monoclinic Ca2Pd(PO4)2 [C2/m] was studied in r²SCAN, where its formation energy equals -2.60 eV atom⁻¹.
Ca6MgIn5 [Cmmm] was studied in r²SCAN, where its formation energy equals -0.51 eV atom⁻¹.
Within r²SCAN+rVV10, monoclinic C16H30N2O4 [C2] is found to have a formation energy of -0.32 eV atom⁻¹.
Within r²SCAN+rVV10, monoclinic Na2PbCeBr8 [P2/m] is found to have a formation energy of -1.55 eV atom⁻¹.
D022 VPd3 was studied in r²SCAN, where its formation energy equals -0.28 eV atom⁻¹.
tetragonal CaMgRhGe2 [I-4m2] was studied in r²SCAN, where its formation energy equals -0.59 eV atom⁻¹.
Within r²SCAN, SrZnSbH [P4/nmm] is found to have a formation energy of -0.66 eV atom⁻¹.
monoclinic CuAu [C2/m] was studied in r²SCAN, where its formation energy equals -0.04 eV atom⁻¹. Measurements on CuAu (CuAu I, P4/mmm) find a formation enthalpy of -17.9 kJ/mol (298 K).
Within r²SCAN+rVV10, triclinic C16H12N3O4Re [P-1] is found to have a formation energy of -0.24 eV atom⁻¹.
orthorhombic LaSbTe [Pnma] was studied in r²SCAN+rVV10, where its formation energy equals -1.50 eV atom⁻¹.
cubic BaMnGa3 [Pm-3m] was studied in r²SCAN, where its formation energy equals -0.37 eV atom⁻¹.
monoclinic K5BaNbP4 [Cc] was studied in r²SCAN+rVV10, where its formation energy equals -0.77 eV atom⁻¹.
Within r²SCAN, tetragonal Fe4Pd5Cu [P4/mmm] is found to have a formation energy of -0.12 eV atom⁻¹.
Within r²SCAN, tetragonal BaRhZnIn2 [P4/mmm] is found to have a formation energy of -0.47 eV atom⁻¹.
C4H8MgN2O8S [P-1] was studied in r²SCAN+rVV10, where its formation energy equals -1.00 eV atom⁻¹.
Ti4Rh2Pd3 [C2/m] was studied in r²SCAN, where its formation energy equals -0.64 eV atom⁻¹.
tetragonal LaTaRu2 [P4/mmm] was studied in r²SCAN, where its formation energy equals -0.28 eV atom⁻¹.
Within r²SCAN+rVV10, monoclinic K3TlU2Se6 [C2/m] is found to have a formation energy of -1.44 eV atom⁻¹.
cubic Cs2CdSnBr6 [Fm-3m] was studied in r²SCAN+rVV10, where its formation energy equals -1.42 eV atom⁻¹.
Within r²SCAN+U, cubic Sr2ZnFeO6 [Fm-3m] is found to have a formation energy of -2.04 eV atom⁻¹.
Within r²SCAN+U, trigonal Cs3Na2PuCl9 [P-3m1] is found to have a formation energy of -2.18 eV atom⁻¹.
rhombohedral Ba2In15Sn2 [R-3m] was studied in r²SCAN, where its formation energy equals -0.18 eV atom⁻¹.
Within r²SCAN, orthorhombic Ca2In3Ge2 [Cmmm] is found to have a formation energy of -0.42 eV atom⁻¹.
Within r²SCAN, monoclinic CrRh2Pt8 [C2/m] is found to have a formation energy of -0.14 eV atom⁻¹.
Within r²SCAN+rVV10, monoclinic Rb3La2UTe6 [C2/m] is found to have a formation energy of -1.58 eV atom⁻¹.
Mg2Pd9Ag [P4/mmm] was studied in r²SCAN, where its formation energy equals -0.32 eV atom⁻¹.
orthorhombic Ba3ZrF10 [Cmcm] was studied in r²SCAN, where its formation energy equals -4.21 eV atom⁻¹.
Within r²SCAN, orthorhombic Mn2Ni5As3 [Cmc21] is found to have a formation energy of -0.28 eV atom⁻¹.
Within r²SCAN, tetragonal YAuO [P4/nmm] is found to have a formation energy of -2.44 eV atom⁻¹.
Within r²SCAN+U, orthorhombic Na2PuCl5 [Cmcm] is found to have a formation energy of -2.22 eV atom⁻¹.
Within r²SCAN+rVV10, KInSn2Br6 [C2/c] is found to have a formation energy of -1.01 eV atom⁻¹.
Within r²SCAN, rhombohedral Li3BaFeN3 [R-3] is found to have a formation energy of -0.58 eV atom⁻¹.